DFT results

ZrO2, tetragonal, S.G. P42/nmc, 6.25% of cation sites occupied by Ge, epitaxially strained to the (001) plane of the polar phase at -1% biaxial strain, in its own lowest-energy orientation, single Zr30Ge2O64 SQS by PBEsol (remark: the same calculation in r2SCAN+rVV10 missed its lab check) => ε_r^S (static, mean) 41.0, ε_⊥ at constant strain (4-fold axis in-plane) 52.9, lowest principal static dielectric constant at constant strain 20.1, intermediate principal static κ at fixed strain 49.5, largest principal low-frequency dielectric constant, clamped (fixed strain) 53.3
tetragonal (P42/nmc) Hf0.5Zr0.5O2 co-doped with 12.5 at.% Al and 12.5 at.% Ta (cation basis), relaxed lattice parameters and positions (zero stress), one Hf12Zr12Al4Ta4O64 SQS, no configurational averaging by LDA (remark: the same calculation in r2SCAN+rVV10 missed its lab check; the tetragonal cell is distorted, and is tetragonal only on average) => ε_r^S (static, mean) 26.8, lowest principal static dielectric constant at constant strain 17.5, intermediate principal static κ at fixed strain 28.3, largest principal low-frequency dielectric constant, clamped (fixed strain) 34.6
polar orthorhombic (Pca21) ZrO2 with Zn on 3.12% of the cation sites and compensating vacancies on 1.56% of the O sites, stress-free, one quasi-random Zr31ZnO63 cell by LDA => ε_r^S (static, mean) 24.7, long-axis (a) static dielectric constant, strain-clamped 21.0, static dielectric constant along b at fixed strain 26.4, ε_c at fixed strain (static, polar axis) 26.9
perovskite SrTiO3 with 1 Sr replaced by Ba in a supercell of 4 formula units, (001) film clamped to the lattice of SrMoO3, space group Pmm2, pseudocubic axes a ≤ b, single domain at 0 K and fixed strain by PBEsol (remark: the same calculation in r2SCAN+rVV10 missed its lab check; for one orientation of the dopants; the cell is polar, so this may be a frozen ferroelectric's response; its symmetry isn't settled; omits the quantum motion that keeps real SrTiO3 non-polar) => average static dielectric constant 153, through-thickness static relative permittivity 291, ε_s along a 83.5, static ε_r along b 83.5, zero-frequency relative permittivity for E ∥ c 291
Hf0.5Zr0.5O2:Pb (Pca2₁, 3.12% cation-site substitution, 1.56% of O sites vacant for charge balance), relaxed lattice parameters and positions (zero stress), one Zr16Hf15PbO63 SQS, no configurational averaging by HSE06 => ε_r^S (static, mean) 23.3, long-axis (a) static dielectric constant, strain-clamped 20.5, static dielectric constant along b at fixed strain 24.5, ε_c at fixed strain (static, polar axis) 25.0
HfO2:Gd (Pca2₁, 6.25% cation-site substitution, 1.56% of O sites vacant for charge balance), (111) film, 0% epitaxial strain, one Hf30Gd2O63 SQS supercell by LDA (remark: not checked against measurements) => ε_r^S (static, mean) 21.4, ε_⊥ (static, normal to the film plane, fixed strain) 21.3, direction-averaged optical permittivity 5.11, long-axis (a) static dielectric constant, strain-clamped 19.0, static dielectric constant along b at fixed strain 23.2, ε_c at fixed strain (static, polar axis) 22.1
HfO2:Be (3.12 cat%) in the monoclinic P21/c phase with compensating V_O on 1.56% of sites, relaxed lattice parameters and positions (zero stress), one Hf31BeO63 SQS, no configurational averaging by HSE06 => ε_r^S (static, mean) 16.7, lowest principal static dielectric constant at constant strain 14.1, intermediate principal static κ at fixed strain 17.4, largest principal low-frequency dielectric constant, clamped (fixed strain) 18.5
perovskite SrHfO3 with 6 Ca for Sr in 8 formula units, one quasi-random cell, stress-free, space group P21/m, pseudocubic axes a ≤ b ≤ c, single domain at 0 K and fixed strain by r2SCAN+rVV10 with PBEsol's Born charges and ε∞ (remark: this method missed its lab check) => average static dielectric constant 27.2, ε_s along a 32.8, static ε_r along b 25.9, zero-frequency relative permittivity for E ∥ c 22.9
r-TiO2 (rutile phase), film orientation: (001), strain: 25% of full match to IrO2, space group: P42/mnm, axes: ideal rutile cell with a ≤ b, single domain, temperature: 0 K, fixed strain by r2SCAN+rVV10 with PBEsol's Born charges and ε∞ (remark: this method missed its lab check; functionals disagree over twofold along one direction; undoped rutile TiO2 comes out much too soft) => average static dielectric constant 264, through-thickness static relative permittivity 355, ε_s along a 219, static ε_r along b 219, zero-frequency relative permittivity for E ∥ c 355
HfO2:Y (6.25 cat%) in the monoclinic P21/c phase with compensating V_O on 1.56% of sites, epitaxially strained to the (001) plane of the polar phase at -3% biaxial strain, in its own lowest-energy orientation, single Hf30Y2O63 SQS by r2SCAN+rVV10 (remark: not checked against measurements) => ε_r^S (static, mean) 16.2, ε_⊥ at constant strain (long axis ∥ film normal, twofold axis in the film plane) 14.4, direction-averaged optical permittivity 4.58, lowest principal static dielectric constant at constant strain 14.1, intermediate principal static κ at fixed strain 16.8, largest principal low-frequency dielectric constant, clamped (fixed strain) 17.8
Mn-doped tetragonal (P42/nmc) HfO2 with Mn on 9.38% of cation sites and compensating vacancies on 4.69% of O sites, relaxed lattice parameters and positions (zero stress), one Hf29Mn3O61 SQS, no configurational averaging by r2SCAN (remark: the same calculation in r2SCAN+rVV10 missed its lab check; the tetragonal cell is distorted, and is tetragonal only on average) => ε_r^S (static, mean) 25.6, lowest principal static dielectric constant at constant strain 24.0, intermediate principal static κ at fixed strain 25.8, largest principal low-frequency dielectric constant, clamped (fixed strain) 27.2
ZrO2 (monoclinic, P21/c), film constrained in plane to the (101) net of the polar phase, biaxially strained by +3%, in its own energetically favored orientation by r2SCAN (remark: not checked against measurements) => ε_r^S (static, mean) 20.5, static permittivity normal to the film (at fixed strain, with its long axis at about 45° to the film's normal, its twofold axis in the film's plane and the normal within its obtuse angle) 21.7, direction-averaged optical permittivity 4.98, lowest principal static dielectric constant at constant strain 17.1, intermediate principal static κ at fixed strain 21.2, largest principal low-frequency dielectric constant, clamped (fixed strain) 23.2
HfO2:Er (6.25 cat%) in the monoclinic P21/c phase with compensating V_O on 1.56% of sites, epitaxially strained to the (111) plane of the polar phase at 0% biaxial strain, in its own lowest-energy orientation, single Hf30Er2O63 SQS by r2SCAN (remark: not checked against measurements; the monoclinic phase is strongly distorted) => ε_r^S (static, mean) 24.4, ε_zz(0) at fixed strain, z along the film normal, long axis ≈55° and twofold axis ≈55° from z, z within its acute angle 21.9, direction-averaged optical permittivity 4.48, lowest principal static dielectric constant at constant strain 15.9, intermediate principal static κ at fixed strain 22.7, largest principal low-frequency dielectric constant, clamped (fixed strain) 34.6
HfO2:Al (12.5 cat%) in the monoclinic P21/c phase with compensating V_O on 3.12% of sites, relaxed lattice parameters and positions (zero stress), one Hf28Al4O62 SQS, no configurational averaging by r2SCAN => ε_r^S (static, mean) 17.9, lowest principal static dielectric constant at constant strain 14.6, intermediate principal static κ at fixed strain 19.4, largest principal low-frequency dielectric constant, clamped (fixed strain) 19.7
polar orthorhombic (Pca21) ZrO2 with Ga on 3.12% of the cation sites and Nb on 3.12% of the cation sites, relaxed lattice parameters and positions (zero stress), one Zr30GaNbO64 SQS, no configurational averaging by HSE06 => ε_r^S (static, mean) 25.9, long-axis (a) static dielectric constant, strain-clamped 21.1, static dielectric constant along b at fixed strain 28.1, ε_c at fixed strain (static, polar axis) 28.5
monoclinic (P21/c) Hf0.5Zr0.5O2 with Lu on 12.5% of the cation sites and compensating vacancies on 3.12% of the O sites, stress-free, one quasi-random Hf14Zr14Lu4O62 cell by HSE06 => ε_r^S (static, mean) 17.3, lowest principal static dielectric constant at constant strain 14.9, intermediate principal static κ at fixed strain 17.7, largest principal low-frequency dielectric constant, clamped (fixed strain) 19.2
Al/F co-substituted polar orthorhombic HfO2, Al at 3.12% of the cation sublattice and F at 1.56% of the anion sublattice, relaxed lattice parameters and positions (zero stress), one Hf31AlO63F SQS, no configurational averaging by PBEsol => ε_r^S (static, mean) 22.2, long-axis (a) static dielectric constant, strain-clamped 19.5, static dielectric constant along b at fixed strain 24.4, ε_c at fixed strain (static, polar axis) 22.6
rock-salt MgO, (111) film at +1% biaxial strain, space group R-3m, pseudocubic axes a ≤ b ≤ c, single domain at 0 K and fixed strain by LDA (remark: not checked against measurements; r2SCAN+rVV10 misses the rise in permittivity seen in real (Be,Mg)O films) => average static dielectric constant 9.88, through-thickness static relative permittivity 9.86, ε_s along a 9.88, static ε_r along b 9.88, zero-frequency relative permittivity for E ∥ c 9.88
(Be, H) co-doped anatase TiO2 (1 Be_Ti + 2 H_i in 8 f.u.), energetically most favorable arrangement found, stress-free cell (P1), referred to ideal anatase axes with a ≤ b, mechanically clamped single-domain response at 0 K by LDA (remark: the same calculation in r2SCAN+rVV10 missed its lab check) => average static dielectric constant 32.8, ε_s along a 33.6, static ε_r along b 42.0, zero-frequency relative permittivity for E ∥ c 22.7
tetragonal P42/nmc ZrO2 co-doped with La on 3.12% of cation sites and F on 1.56% of anion sites, relaxed lattice parameters and positions (zero stress), one Zr31LaO63F SQS, no configurational averaging by r2SCAN (remark: the same calculation in r2SCAN+rVV10 missed its lab check) => ε_r^S (static, mean) 58.8, lowest principal static dielectric constant at constant strain 18.8, intermediate principal static κ at fixed strain 76.1, largest principal low-frequency dielectric constant, clamped (fixed strain) 81.6
(001) superlattice composed of the perovskites SrTiO3 and BaTiO3, 1 and 3 cation planes in turn, stress-free, space group Cm, pseudocubic axes a ≤ b, single domain at 0 K and fixed strain by LDA (remark: the same calculation in r2SCAN+rVV10 missed its lab check; functionals disagree over twofold along one direction; the cell is polar, so this may be a frozen ferroelectric's response; omits the quantum motion that keeps real SrTiO3 non-polar) => average static dielectric constant 138, out-of-plane static relative permittivity 139, ε_s along a 138, static ε_r along b 138, zero-frequency relative permittivity for E ∥ c 139
Ti-doped m-ZrO2 (P21/c), 6.25 cat% Ti, epitaxially strained to the (111) plane of the polar phase at -2% biaxial strain, in its own lowest-energy orientation, single Zr30Ti2O64 SQS by r2SCAN (remark: not checked against measurements; the monoclinic phase is strongly distorted) => ε_r^S (static, mean) 23.4, ε_zz(0) at fixed strain, z along the film normal, long axis ≈55° and twofold axis ≈55° from z, z within its acute angle 21.5, direction-averaged optical permittivity 4.93, lowest principal static dielectric constant at constant strain 17.1, intermediate principal static κ at fixed strain 23.4, largest principal low-frequency dielectric constant, clamped (fixed strain) 29.8
polar orthorhombic (Pca21) HfO2 with Y on 6.25% of the cation sites and Ta on 6.25% of the cation sites, (001) film, 0% epitaxial strain, one Hf28Y2Ta2O64 SQS supercell by r2SCAN+rVV10 (remark: not checked against measurements) => ε_r^S (static, mean) 21.6, ε_⊥ (static, normal to the film plane, fixed strain) 22.0, direction-averaged optical permittivity 4.76, long-axis (a) static dielectric constant, strain-clamped 19.3, static dielectric constant along b at fixed strain 23.7, ε_c at fixed strain (static, polar axis) 22.0
polar orthorhombic (Pca21) HfO2 with Sc on 3.12% of the cation sites and Nb on 3.12% of the cation sites, stress-free, one quasi-random Hf30ScNbO64 cell by HSE06 => ε_r^S (static, mean) 21.4, long-axis (a) static dielectric constant, strain-clamped 18.9, static dielectric constant along b at fixed strain 23.2, ε_c at fixed strain (static, polar axis) 22.2
polar orthorhombic (Pca21) Hf0.5Zr0.5O2 with Lu on 12.5% of the cation sites and Nb on 12.5% of the cation sites, relaxed lattice parameters and positions (zero stress), one Hf12Zr12Lu4Nb4O64 SQS, no configurational averaging by HSE06 => ε_r^S (static, mean) 25.0, long-axis (a) static dielectric constant, strain-clamped 21.2, static dielectric constant along b at fixed strain 27.2, ε_c at fixed strain (static, polar axis) 26.6
polar orthorhombic (Pca21) Hf0.5Zr0.5O2 with La on 6.25% of the cation sites and compensating vacancies on 1.56% of the O sites, (001) film at +2% biaxial strain, one quasi-random Hf15Zr15La2O63 cell by r2SCAN (remark: not checked against measurements) => ε_r^S (static, mean) 27.7, ε_⊥ (static, normal to the film plane, fixed strain) 29.2, direction-averaged optical permittivity 4.80, long-axis (a) static dielectric constant, strain-clamped 22.8, static dielectric constant along b at fixed strain 31.2, ε_c at fixed strain (static, polar axis) 29.2
rutile TiO2 with 1 Al for Ti and 1 Ta for Ti in 8 formula units, lowest arrangement found, (110) film at 0% biaxial strain, space group Cm, the ideal rutile cell's axes a ≤ b, single domain at 0 K and fixed strain by PBEsol (remark: the same calculation in r2SCAN+rVV10 missed its lab check; for one orientation of the dopants; the cell is polar, so this may be a frozen ferroelectric's response; undoped rutile TiO2 comes out much too soft) => average static dielectric constant 119, through-thickness static relative permittivity 144, ε_s along a 124, static ε_r along b 124, zero-frequency relative permittivity for E ∥ c 108
Sc-doped monoclinic Hf0.5Zr0.5O2 (P21/c) with 6.25% of cation sites doped, charge-compensating O vacancies on 1.56% of O sites and uncompensated O vacancies on a further 3.12%, relaxed lattice parameters and positions (zero stress), one Hf15Zr15Sc2O61 SQS, no configurational averaging by LDA (remark: not checked against measurements) => ε_r^S (static, mean) 18.4, direction-averaged optical permittivity 5.52, lowest principal static dielectric constant at constant strain 15.3, intermediate principal static κ at fixed strain 19.1, largest principal low-frequency dielectric constant, clamped (fixed strain) 20.7
tetragonal (P42/nmc) ZrO2 with La on 12.5% of the cation sites, Ce on 6.25% of the cation sites and compensating vacancies on 3.12% of the O sites, stress-free, one quasi-random Zr26La4Ce2O62 cell by r2SCAN+rVV10 (remark: this method missed its lab check; the tetragonal cell is distorted, and is tetragonal only on average) => ε_r^S (static, mean) 34.8, lowest principal static dielectric constant at constant strain 28.3, intermediate principal static κ at fixed strain 30.5, largest principal low-frequency dielectric constant, clamped (fixed strain) 45.5
monoclinic (P21/c) Hf0.5Zr0.5O2 with Ba on 9.38% of the cation sites and compensating vacancies on 4.69% of the O sites, stress-free, one quasi-random Zr15Hf14Ba3O61 cell by PBEsol => ε_r^S (static, mean) 20.8, lowest principal static dielectric constant at constant strain 17.5, intermediate principal static κ at fixed strain 22.0, largest principal low-frequency dielectric constant, clamped (fixed strain) 22.8
polar orthorhombic (Pca21) HfO2 with La on 6.25% of the cation sites and Nb on 6.25% of the cation sites, (001) film, -2% epitaxial strain, one Hf28La2Nb2O64 SQS supercell by PBEsol (remark: not checked against measurements) => ε_r^S (static, mean) 23.3, ε_⊥ (static, normal to the film plane, fixed strain) 24.3, direction-averaged optical permittivity 5.29, long-axis (a) static dielectric constant, strain-clamped 20.4, static dielectric constant along b at fixed strain 25.1, ε_c at fixed strain (static, polar axis) 24.3
Ti-doped m-ZrO2 (P21/c), 25 cat% Ti, relaxed lattice parameters and positions (zero stress), one Zr24Ti8O64 SQS, no configurational averaging by r2SCAN+rVV10 => ε_r^S (static, mean) 24.5, lowest principal static dielectric constant at constant strain 18.0, intermediate principal static κ at fixed strain 25.1, largest principal low-frequency dielectric constant, clamped (fixed strain) 30.3